r2SCAN+rVV10 run on HfO2:La (Pca2₁, 6.25% cation-site substitution, 1.56% of O sites vacant for charge balance), stress-free, single Hf30La2O63 special quasirandom structure, collective polarization reversal through the nonpolar tetragonal intermediate (remark: the tetragonal structure is distorted) finished: volume per cation site (TS) = 33.94 Å^3, calculated band-gap energy (at the transition state) = 4.66 eV
r2SCAN+rVV10 run on wz-GaN with a cation-site Sc concentration of 41.7%, (0001) film, +2% biaxial strain, one Ga28Sc20N48 SQS, lowest-barrier unconstrained switching path found, 48 f.u. finished: volume per cation site (TS) = 25.08 Å^3, axial ratio c/a at the transition state = 1.474, calculated band-gap energy (at the transition state) = 2.42 eV
r2SCAN+rVV10 run on P42/nmc tetragonal ZrO2, La on 12.5% of cation sites, compensating O vacancies on 3.12% of O sites, stress-free, Zr28La4O62 SQS supercell, one configuration finished: volume per cation site = 34.70 Å^3
r2SCAN+rVV10 run on P42/nmc tetragonal HfO2, Al on 12.5% of cation sites, compensating O vacancies on 3.12% of O sites, -2% biaxial strain relative to the polar phase's (001) plane, lowest-energy orientation for this phase, one Hf28Al4O62 SQS cell (remark: the tetragonal cell is distorted, and is tetragonal only on average) finished: volume per cation site = 32.71 Å^3, mean in-plane stress (tensile positive) = -2.3 GPa
r2SCAN+rVV10 run on wurtzite AlN with substitutional Mg (4.17% of cations) and substitutional O (4.17% of anions), stress-free, Al46Mg2N46O2 SQS supercell, one configuration finished: volume per cation site = 20.86 Å^3, axial ratio = 1.599, mean wurtzite internal parameter u = 0.3823
r2SCAN+rVV10 run on ZB AlN containing 4.17% calcium and 2.08% vanadium (cation basis), stress-free, Al45Ca2VN48 SQS supercell, one configuration finished: volume per cation site = 21.34 Å^3
r2SCAN+rVV10 run on wz-Al0.83Sc0.17N with a cation-site La concentration of 4.17%, fully relaxed, one Al38Sc8La2N48 SQS, lowest unconstrained polarization switching pathway found for 48 f.u. finished: volume per cation site (TS) = 23.02 Å^3, axial ratio c/a at the transition state = 1.590, calculated band-gap energy (at the transition state) = 3.34 eV
r2SCAN+rVV10 run on HfO2:Sr (Pca2₁, 3.12% cation-site substitution, 1.56% of O sites vacant for charge balance), +3% biaxial strain relative to the polar phase's (001) plane, lowest-energy orientation for this phase, one Hf31SrO63 SQS cell finished: volume per cation site = 34.51 Å^3, mean in-plane stress (tensile positive) = 8.2 GPa
r2SCAN+rVV10 run on polar orthorhombic ZrO2 with Ti substituting for 6.25% of the cations, stress-free, single Zr30Ti2O64 special quasirandom structure, collective polarization reversal through the nonpolar tetragonal intermediate finished: volume per cation site (TS) = 33.79 Å^3, calculated band-gap energy (at the transition state) = 3.56 eV
r2SCAN+rVV10 run on antipolar o-HfO2 (Pbca) with 12.5% Al cation substitution compensated by 3.12% vacancies on the O sublattice, stress-free, Hf28Al4O62 SQS supercell, one configuration finished: volume per cation site = 32.11 Å^3
r2SCAN+rVV10 run on h-BN-like Ga0.75Sc0.25N with 16.7% Gd substitution on the cation sublattice, layers constrained to be planar, stress-free, Ga28Sc12Gd8N48 SQS supercell, one configuration finished: volume per cation site = 25.35 Å^3, axial ratio = 1.324
r2SCAN+rVV10 run on h-BN-like AlN with 16.7% B substitution on the cation sublattice, layers constrained to be planar, in-plane lattice fixed to that of wurtzite (0001) at +3% biaxial strain, one Al40B8N48 special quasirandom structure finished: volume per cation site = 18.99 Å^3, axial ratio = 1.460, mean in-plane stress (tensile positive) = -1.8 GPa
r2SCAN+rVV10 run on polar orthorhombic (Pca21) ZrO2 with S on 3.12% of the anion sites, no external stress, supercell composition Zr32O62S2 finished: volume per cation site = 34.42 Å^3, mean polar shift of the anions from ideal fluorite positions = 0.331 Å
r2SCAN+rVV10 run on rock salt AlN with Yb on 33.3% of the cation sites, stress-free, one quasi-random Al32Yb16N48 cell finished: volume per cation site = 20.67 Å^3
r2SCAN+rVV10 run on ZrO2:Ga (Pca2₁, 6.25% cation-site substitution, 1.56% of O sites vacant for charge balance), (001) film, -3% biaxial strain, one Zr30Ga2O63 SQS finished: volume per cation site = 32.36 Å^3, mean polar shift of the anions from ideal fluorite positions = 0.260 Å, mean in-plane stress (tensile positive) = -14.2 GPa
r2SCAN+rVV10 run on antipolar o-ZrO2 (Pbca) with 3.12% Mg cation substitution compensated by 1.56% vacancies on the O sublattice, +2% biaxial strain relative to the polar phase's (001) plane, lowest-energy orientation for this phase, one Zr31MgO63 SQS cell finished: volume per cation site = 34.30 Å^3, mean in-plane stress (tensile positive) = 6.6 GPa